Simulation summary

DFT (r2SCAN) gives Cr₁₄VS₂₀ (No. 12) an E_f of -1.04 eV atom⁻¹. DFT (r2SCAN) predicts that MgCu₄Al (No. 216) has an E_f of -0.13 eV atom⁻¹.